Calculated properties

According to r2SCAN, BGaNi$_4$ in Immm, no. 71 has a width of hyperbolic range of 0.00 eV and a mean interband ε2 from 800 to 2500 nm of 50.